Simulation summary

| crystal | symmetry | method | remark | net magnetization [Bohr magnetons per atom] |
|---|---|---|---|---|
| LaRuInH2 | P6_3/mmc, No. 194 | r2SCAN meta-GGA | - | 0.00 |
| Rb2MgSiTe2Se2 | P-42_1m, No. 113 | r2SCAN+rVV10 | - | 0.00 |
| GdSn22SbO48 | Cm, No. 8 | r2SCAN meta-GGA | the magnetic order is undecided | 0.10 |
| Ba6Ti4Nb4O19 | Amm2, No. 38 | r2SCAN meta-GGA | - | 0.00 |
| Cs2S2 (dicesium disulfide) | Immm, No. 71 | r2SCAN meta-GGA | - | 0.00 |
| MgZnTe2 | P3m1, No. 156 | optB86b-vdW | - | 0.00 |
| Y5MgAl3 | P6_3/mcm, No. 193 | r2SCAN meta-GGA | - | 0.00 |
| OII-hafnium dioxide | - | r2SCAN meta-GGA | - | 0.00 |